Relaxed structures from a DFT study of Ti on Ga's site at the perfect basal screw dislocation in GaN (P63mc)

They can include metastable forms and reference structures, such as a clean host or a free molecule. Learned potentials proposed many of the starting structures, and made any amorphous part.

The defect in the dipole's cell (Ga287N288Ti, net moment 1 μB), relaxed in r2SCAN:
576
Lattice="16.6421 -15.5336 1.5917 16.5744 15.5336 -1.592 0 0 12.7345" pbc="T T T"
N 23.268 7.444 -0.682
Ga 10.365 8.084 -0.629
N 12.206 7.45 -0.476
Ga 21.432 8.092 -0.514
N 21.436 10.045 -0.493
Ga 12.213 10.661 -0.488
N 21.427 4.876 -0.407
Ga 12.219 5.5 -0.419
N 17.738 7.458 -0.407
Ga 15.898 8.09 -0.399
N 15.901 10.04 -0.401
Ga 17.74 10.68 -0.396
Ga 21.4 2.925 -0.253
N 15.904 4.864 -0.315
Ga 17.74 5.508 -0.325
N 17.736 12.63 -0.32
Ga 15.898 13.265 -0.295
N 12.204 2.262 -0.186
N 17.723 2.274 -0.141
Ga 15.892 2.915 -0.149
N 15.925 -0.319 0.132
Ga 17.753 0.327 0.103
N 21.423 -0.325 0.177
Ga 12.241 0.317 0.179
Ga 23.232 0.336 0.246
N 3.861 2.275 0.211
Ga 29.742 2.909 0.21
N 17.767 -2.904 0.317
Ga 15.928 -2.269 0.296
N 12.245 -2.92 0.39
Ga 21.454 -2.274 0.402
N 10.43 -0.325 0.378
N 25.99 2.224 0.388
Ga 10.413 -2.269 0.534
Ga 23.304 -4.855 0.642
N 23.288 -2.905 0.604
Ga 7.61 2.904 0.562
N 7.613 4.854 0.61
Ga 26.05 5.479 0.648
N 10.403 -5.502 0.658
N 27.011 -5.497 0.937
Ga 6.701 -4.849 0.942
N 9.43 7.444 0.949
Ga 24.202 8.083 0.889
N 6.691 -2.893 0.967
Ga 27.026 -2.293 1.038
Ga 24.205 2.899 1.034
N 24.216 4.849 0.987
Ga 9.443 5.491 0.963
N 20.5 7.462 1.092
Ga 13.135 8.084 1.124
N 13.14 10.032 1.111
Ga 20.505 10.68 1.115
N 28.86 -2.928 1.206
Ga 4.855 -2.271 1.177
N 27.043 -0.367 1.188
N 9.393 2.248 1.242
N 13.146 4.86 1.197
Ga 20.5 5.513 1.186
N 14.976 7.452 1.192
Ga 18.661 8.095 1.178
N 18.665 10.045 1.188
Ga 14.977 10.674 1.193
Ga 6.646 0.35 1.32
N 18.663 4.872 1.272
Ga 14.982 5.502 1.263
N 14.978 12.623 1.281
Ga 18.66 13.268 1.28
N 4.84 -0.319 1.393
Ga 28.842 0.312 1.422
N 20.47 2.275 1.382
Ga 13.135 2.912 1.396
Ga 18.645 2.922 1.429
N 32.54 -0.319 1.462
Ga 1.151 0.328 1.485
N 14.968 2.27 1.458
N 15.002 -13.264 1.733
N 18.679 -0.316 1.722
Ga 14.999 0.321 1.707
Ga 20.501 0.338 1.726
Ga 18.68 -12.612 1.757
N 13.175 -0.324 1.786
N 28.814 2.257 1.793
Ga 4.795 2.926 1.842
N 18.698 -10.662 1.915
Ga 15.013 -10.033 1.928
N 15.007 -2.91 1.904
Ga 18.689 -2.267 1.9
N 24.238 -0.317 1.936
N 13.178 -10.678 1.999
Ga 20.534 -10.021 1.999
N 15.007 -8.082 1.996
Ga 18.694 -7.439 2.008
N 18.696 -5.489 1.996
Ga 15.008 -4.86 1.993
N 20.527 -2.902 1.999
Ga 13.17 -2.273 1.954
Ga 9.446 0.319 1.961
N 6.591 2.243 2.026
Ga 26.977 2.87 1.995
N 20.534 -8.073 2.093
Ga 13.166 -7.452 2.067
N 13.171 -5.502 2.078
Ga 20.536 -4.855 2.065
N 9.464 -8.099 2.244
N 9.463 -2.907 2.167
Ga 24.227 -2.256 2.202
N 26.99 4.831 2.199
Ga 6.663 5.491 2.191
Ga 24.235 -7.447 2.297
N 24.24 -5.491 2.26
Ga 9.472 -4.858 2.262
N 7.634 -5.494 2.511
Ga 26.076 -4.851 2.514
Ga 7.641 -2.256 2.548
N 23.268 7.445 2.501
N 26.063 -2.892 2.603
N 10.388 4.851 2.595
Ga 23.27 5.491 2.59
Ga 10.365 8.086 2.553
N 12.205 7.451 2.708
Ga 21.432 8.092 2.669
N 21.436 10.045 2.691
Ga 12.212 10.668 2.695
N 3.923 -2.901 2.768
Ga 29.782 -2.273 2.824
N 7.688 -0.312 2.759
Ti 26.032 0.302 2.837
N 23.206 2.258 2.761
Ga 10.377 2.908 2.831
N 21.427 4.879 2.777
Ga 12.219 5.5 2.765
N 17.738 7.458 2.776
Ga 15.898 8.091 2.784
N 15.901 10.041 2.783
Ga 17.74 10.68 2.788
Ga 21.402 2.93 2.934
N 15.905 4.865 2.869
Ga 17.74 5.508 2.858
N 17.737 12.631 2.864
Ga 15.898 13.266 2.889
N 29.79 -0.324 2.997
Ga 3.903 0.339 3.034
N 12.204 2.262 2.998
N 17.724 2.275 3.044
Ga 15.892 2.915 3.035
N 2.08 -0.316 3.051
Ga 31.613 0.322 3.07
N 17.758 -13.259 3.326
Ga 15.926 -12.619 3.339
N 15.927 -0.318 3.317
Ga 17.755 0.328 3.29
N 21.439 -0.318 3.369
Ga 12.24 0.317 3.363
Ga 23.233 0.362 3.408
N 3.861 2.275 3.394
Ga 29.745 2.913 3.394
N 15.938 -10.669 3.506
Ga 17.773 -10.025 3.512
N 17.767 -2.903 3.501
Ga 15.928 -2.268 3.479
N 21.464 -10.656 3.592
Ga 12.245 -10.042 3.614
N 17.771 -8.075 3.593
Ga 15.931 -7.443 3.587
N 15.933 -5.493 3.587
Ga 17.771 -4.854 3.579
N 12.245 -2.919 3.573
Ga 21.458 -2.27 3.59
N 10.43 -0.325 3.561
N 25.997 2.271 3.627
N 12.237 -8.09 3.666
Ga 21.465 -7.441 3.698
N 21.469 -5.487 3.674
Ga 12.243 -4.867 3.675
Ga 10.413 -2.269 3.717
Ga 7.61 2.904 3.745
Ga 10.397 -7.453 3.82
N 10.404 -5.501 3.841
Ga 23.307 -4.844 3.83
N 23.296 -2.887 3.796
N 7.613 4.854 3.793
Ga 26.049 5.486 3.827
N 23.302 -8.088 3.868
N 27.012 -5.494 4.118
Ga 6.701 -4.849 4.125
Ga 9.443 5.492 4.146
N 9.43 7.445 4.131
Ga 24.202 8.085 4.072
N 6.691 -2.893 4.15
Ga 27.029 -2.267 4.244
Ga 24.215 2.913 4.246
N 24.214 4.864 4.174
N 20.501 7.463 4.276
Ga 13.135 8.087 4.307
N 13.139 10.035 4.292
Ga 20.505 10.68 4.299
N 28.857 -2.918 4.389
Ga 4.855 -2.271 4.361
N 27.086 -0.32 4.433
N 9.393 2.248 4.425
N 13.147 4.86 4.38
Ga 14.982 5.503 4.447
Ga 20.501 5.514 4.371
N 14.975 7.453 4.376
Ga 18.661 8.095 4.361
N 18.665 10.046 4.371
Ga 14.977 10.675 4.376
Ga 6.646 0.351 4.503
N 18.664 4.873 4.456
N 14.978 12.624 4.465
Ga 18.66 13.268 4.464
N 4.839 -0.319 4.577
N 32.541 -0.317 4.646
Ga 28.88 0.328 4.618
N 14.968 2.27 4.642
N 20.471 2.277 4.566
Ga 13.135 2.912 4.58
Ga 18.646 2.922 4.613
Ga 1.152 0.329 4.669
N 15.003 -13.263 4.917
Ga 18.681 -12.611 4.94
N 18.686 -0.315 4.906
Ga 14.999 0.322 4.891
Ga 20.509 0.342 4.918
N 13.175 -0.324 4.97
N 28.816 2.271 4.982
Ga 4.795 2.926 5.025
N 18.698 -10.661 5.098
Ga 15.015 -10.031 5.11
N 15.008 -2.91 5.087
Ga 13.17 -2.273 5.138
Ga 18.691 -2.266 5.084
Ga 9.445 0.319 5.144
N 13.18 -10.674 5.182
Ga 20.535 -10.02 5.182
N 15.008 -8.081 5.179
Ga 13.167 -7.448 5.248
Ga 18.694 -7.438 5.191
N 18.697 -5.488 5.179
Ga 15.008 -4.859 5.177
Ga 20.537 -4.853 5.249
N 20.529 -2.9 5.183
N 24.326 -0.295 5.159
N 6.591 2.243 5.209
Ga 26.99 2.937 5.171
N 20.534 -8.071 5.276
N 13.171 -5.5 5.261
N 9.464 -8.092 5.426
N 24.243 -5.49 5.443
Ga 9.472 -4.857 5.445
N 9.463 -2.907 5.351
Ga 24.255 -2.247 5.392
N 26.998 4.872 5.388
Ga 6.663 5.49 5.374
Ga 24.236 -7.446 5.48
N 7.634 -5.493 5.695
Ga 26.081 -4.853 5.697
Ga 7.641 -2.256 5.732
N 23.268 7.449 5.687
Ga 10.365 8.084 5.737
N 26.074 -2.901 5.788
N 10.388 4.851 5.778
Ga 23.27 5.496 5.776
N 7.688 -0.312 5.943
N 23.2 2.249 5.944
Ga 12.219 5.5 5.948
N 12.206 7.45 5.891
Ga 21.431 8.094 5.854
N 21.436 10.046 5.874
Ga 12.211 10.669 5.878
N 3.923 -2.901 5.952
Ga 29.784 -2.27 6.009
Ga 26.075 0.334 6.017
Ga 10.377 2.907 6.015
N 21.429 4.879 5.962
Ga 17.74 5.509 6.042
N 17.738 7.458 5.96
Ga 15.898 8.091 5.968
N 15.901 10.041 5.966
Ga 17.74 10.68 5.972
N 17.737 12.631 6.048
Ga 21.402 2.929 6.121
N 15.904 4.865 6.052
Ga 15.898 13.266 6.074
N 2.08 -0.315 6.236
N 29.802 -0.322 6.191
Ga 3.903 0.34 6.218
N 12.204 2.262 6.181
N 17.724 2.275 6.226
Ga 15.892 2.915 6.218
Ga 31.621 0.324 6.26
N 17.759 -13.259 6.51
Ga 15.928 -12.617 6.523
N 15.928 -0.318 6.5
Ga 12.24 0.317 6.546
Ga 17.757 0.328 6.472
N 21.456 -0.317 6.551
Ga 23.264 0.355 6.608
N 3.862 2.275 6.577
Ga 29.75 2.916 6.58
N 15.939 -10.668 6.689
Ga 17.774 -10.025 6.696
N 17.768 -2.903 6.684
Ga 15.929 -2.268 6.663
N 10.43 -0.325 6.745
N 21.463 -10.656 6.775
Ga 12.256 -10.028 6.799
N 17.771 -8.075 6.776
Ga 15.931 -7.442 6.77
N 15.933 -5.492 6.77
Ga 17.772 -4.853 6.762
N 12.245 -2.919 6.757
Ga 21.465 -2.269 6.772
N 26.006 2.252 6.752
N 12.242 -8.079 6.85
Ga 21.466 -7.441 6.882
N 21.471 -5.487 6.857
Ga 12.243 -4.866 6.858
Ga 10.413 -2.269 6.901
Ga 7.609 2.903 6.928
Ga 10.398 -7.451 7.003
N 10.404 -5.499 7.025
Ga 23.31 -4.844 7.011
N 23.303 -2.886 6.975
N 7.612 4.853 6.976
Ga 26.05 5.498 7.015
N 23.302 -8.089 7.05
N 27.013 -5.497 7.301
Ga 6.701 -4.847 7.308
N 6.691 -2.892 7.334
Ga 9.443 5.49 7.329
N 9.43 7.443 7.314
Ga 24.201 8.089 7.258
Ga 27.025 -2.266 7.425
Ga 24.217 2.906 7.412
N 24.22 4.856 7.357
Ga 4.855 -2.27 7.545
N 20.5 7.462 7.46
Ga 13.135 8.086 7.49
Ga 18.661 8.096 7.545
N 13.138 10.034 7.476
Ga 20.505 10.68 7.483
N 28.856 -2.918 7.572
N 27.048 -0.323 7.595
N 9.393 2.248 7.609
N 13.146 4.859 7.564
N 18.664 4.872 7.64
Ga 14.981 5.502 7.63
Ga 20.5 5.514 7.555
N 14.975 7.453 7.559
N 18.665 10.046 7.555
Ga 14.976 10.674 7.56
N 14.976 12.624 7.649
Ga 18.66 13.268 7.648
Ga 6.646 0.35 7.687
N 20.469 2.275 7.748
N 4.839 -0.319 7.761
N 32.543 -0.319 7.834
Ga 28.857 0.319 7.793
N 14.967 2.27 7.824
Ga 13.135 2.912 7.763
Ga 18.645 2.921 7.797
Ga 1.153 0.329 7.855
N 15.007 -13.262 8.102
Ga 18.681 -12.612 8.124
N 18.689 -0.316 8.087
Ga 14.999 0.321 8.074
Ga 20.514 0.338 8.097
N 13.175 -0.324 8.153
N 28.816 2.264 8.161
Ga 4.795 2.926 8.209
N 18.698 -10.661 8.282
Ga 15.017 -10.03 8.296
N 15.008 -2.91 8.27
Ga 13.17 -2.273 8.321
Ga 18.692 -2.266 8.267
Ga 9.446 0.319 8.328
Ga 26.989 2.909 8.341
N 13.183 -10.671 8.367
Ga 20.535 -10.021 8.366
N 15.009 -8.08 8.363
Ga 13.169 -7.446 8.435
Ga 18.695 -7.439 8.375
N 13.171 -5.498 8.445
N 18.698 -5.488 8.362
Ga 15.009 -4.859 8.36
Ga 20.538 -4.854 8.431
N 20.531 -2.902 8.364
N 24.3 -0.31 8.364
N 6.591 2.243 8.393
N 20.534 -8.072 8.458
N 9.463 -2.906 8.535
N 9.463 -8.085 8.612
N 24.242 -5.493 8.626
Ga 9.472 -4.857 8.63
Ga 24.249 -2.254 8.582
N 26.996 4.852 8.565
Ga 6.663 5.488 8.558
Ga 24.235 -7.448 8.663
N 7.634 -5.49 8.879
Ga 26.08 -4.857 8.88
Ga 7.641 -2.256 8.915
N 23.268 7.445 8.87
Ga 10.366 8.081 8.92
N 26.071 -2.907 8.97
N 10.388 4.851 8.962
Ga 23.271 5.491 8.958
Ga 21.431 8.093 9.037
N 3.923 -2.901 9.136
N 7.688 -0.312 9.127
N 23.199 2.244 9.12
N 21.428 4.877 9.145
Ga 12.219 5.499 9.132
N 12.206 7.449 9.074
N 17.738 7.458 9.143
N 15.901 10.04 9.15
N 21.436 10.046 9.058
Ga 12.211 10.666 9.062
Ga 29.781 -2.273 9.193
Ga 26.054 0.318 9.187
Ga 10.377 2.907 9.198
N 15.904 4.864 9.235
Ga 17.739 5.508 9.225
Ga 15.898 8.091 9.152
Ga 17.739 10.68 9.156
N 17.736 12.631 9.231
Ga 21.402 2.926 9.301
Ga 15.898 13.265 9.257
N 2.081 -0.316 9.421
N 29.788 -0.325 9.369
Ga 3.904 0.339 9.402
Ga 31.612 0.322 9.442
N 12.204 2.262 9.365
N 17.722 2.274 9.409
Ga 15.891 2.915 9.402
N 17.76 -13.259 9.694
Ga 15.929 -12.618 9.708
N 15.926 -0.318 9.682
N 21.445 -0.321 9.738
Ga 12.24 0.317 9.73
Ga 17.754 0.327 9.653
Ga 15.928 -2.268 9.846
Ga 23.252 0.349 9.804
N 3.862 2.275 9.762
Ga 29.744 2.91 9.763
N 15.939 -10.669 9.874
Ga 17.775 -10.025 9.88
Ga 17.771 -4.854 9.945
N 12.245 -2.919 9.94
N 17.767 -2.904 9.866
N 10.43 -0.324 9.929
N 25.999 2.244 9.926
N 21.463 -10.657 9.959
Ga 12.253 -10.034 9.982
N 12.24 -8.084 10.034
N 17.772 -8.076 9.96
Ga 15.931 -7.443 9.955
N 15.933 -5.493 9.954
N 21.468 -5.491 10.04
Ga 12.244 -4.866 10.043
Ga 21.46 -2.272 9.956
Ga 21.465 -7.443 10.065
Ga 10.413 -2.269 10.085
Ga 7.61 2.903 10.112
N 23.302 -8.091 10.233
Ga 10.399 -7.45 10.189
N 10.404 -5.498 10.209
Ga 23.307 -4.851 10.195
N 23.296 -2.897 10.16
N 7.613 4.853 10.161
Ga 26.05 5.486 10.196
Ga 24.202 8.085 10.44
N 27.013 -5.502 10.484
Ga 6.701 -4.847 10.493
N 6.691 -2.892 10.518
N 24.218 4.852 10.539
Ga 9.444 5.49 10.514
N 9.431 7.443 10.499
Ga 27.021 -2.274 10.604
Ga 24.213 2.901 10.59
N 20.5 7.461 10.643
Ga 4.855 -2.27 10.728
N 13.146 4.859 10.748
Ga 20.5 5.513 10.737
N 14.975 7.452 10.743
Ga 13.135 8.084 10.673
Ga 18.661 8.095 10.729
N 13.139 10.032 10.659
N 18.665 10.045 10.738
Ga 14.976 10.674 10.743
Ga 20.505 10.68 10.666
N 28.854 -2.921 10.756
N 27.039 -0.331 10.763
N 9.393 2.248 10.793
N 18.663 4.872 10.823
Ga 14.982 5.502 10.814
N 14.977 12.623 10.832
Ga 18.66 13.267 10.831
N 4.84 -0.319 10.945
Ga 6.646 0.35 10.871
N 20.466 2.274 10.93
Ga 13.135 2.912 10.947
N 32.539 -0.319 11.015
Ga 1.15 0.328 11.037
Ga 28.848 0.312 10.975
N 14.968 2.27 11.009
Ga 18.643 2.922 10.979
N 15.003 -13.264 11.285
Ga 18.681 -12.612 11.308
N 13.175 -0.324 11.337
N 18.678 -0.317 11.269
Ga 14.999 0.321 11.257
Ga 20.501 0.337 11.278
N 28.809 2.257 11.344
Ga 18.689 -2.267 11.449
Ga 4.795 2.926 11.393
N 18.698 -10.662 11.466
Ga 15.015 -10.032 11.479
Ga 20.535 -10.022 11.55
N 15.008 -8.082 11.547
N 18.695 -5.49 11.546
Ga 15.008 -4.86 11.544
N 15.008 -2.91 11.454
N 20.525 -2.906 11.546
Ga 13.17 -2.273 11.505
N 24.291 -0.319 11.545
Ga 9.446 0.319 11.511
Ga 26.981 2.896 11.525
N 13.18 -10.676 11.55
N 20.534 -8.074 11.643
Ga 13.167 -7.449 11.619
Ga 18.694 -7.44 11.559
N 13.171 -5.5 11.629
Ga 20.536 -4.857 11.614
N 6.591 2.243 11.577
N 9.463 -2.907 11.719
N 26.992 4.841 11.749
Ga 6.663 5.489 11.743
N 9.464 -8.094 11.794
Ga 24.234 -7.452 11.846
N 24.24 -5.499 11.809
Ga 9.472 -4.857 11.814
Ga 24.243 -2.263 11.762
N 7.634 -5.493 12.062
Ga 26.077 -4.865 12.061
N 26.064 -2.918 12.147
Ga 7.641 -2.256 12.1
N 10.388 4.851 12.146
Ga 23.27 5.49 12.14
N 3.923 -2.901 12.32
N 7.688 -0.312 12.31
N 23.194 2.239 12.3
Ga 29.781 -2.275 12.376
Ga 26.047 0.301 12.361
Ga 10.378 2.907 12.382
N 2.08 -0.316 12.603
N 29.786 -0.326 12.551
Ga 3.903 0.339 12.585
Ga 31.609 0.321 12.624
N 17.759 -13.259 12.878
Ga 15.927 -12.619 12.891
N 15.938 -10.67 13.057
N 21.463 -10.657 13.144
Ga 17.773 -10.026 13.064
N 17.771 -8.076 13.144
Ga 15.93 -7.444 13.138
N 15.933 -5.494 13.138
Ga 17.771 -4.855 13.129
Ga 12.25 -10.04 13.166
N 12.238 -8.088 13.217
Ga 21.463 -7.444 13.249
N 21.465 -5.493 13.224
Ga 12.243 -4.867 13.226
N 23.302 -8.09 13.419
Ga 10.397 -7.455 13.373
